DFT results

LDA predicts that SnGeSb2 [R3m] has a density of states within about 0.2 eV of the Fermi level of 0.356 states/eV per atom.